## C15 TaV2 (space group Fd-3m), +1.6% biaxial strain in the (111) plane, other dimensions held
DFT-PBEsol results
lowest optical-branch frequency at the BZ center (negative for an imaginary mode): 146.2 cm^-1

## Zr5RuAl4 (space group P4/mmm)
PET-MAD-S 1.6 (machine-learned potential) results
lowest optical-branch frequency at the BZ center (negative for an imaginary mode): 59.45 cm^-1

## orthorhombic Ti2In (space group Cmcm, #63)
hybrid DFT (HSE06) results
lowest optical-branch frequency at the BZ center (negative for an imaginary mode): 28.33 cm^-1

## Ge2Bi2STe4 (space group R3m)
r²SCAN+rVV10 results
lowest optical-branch frequency at the BZ center (negative for an imaginary mode): 25.32 cm^-1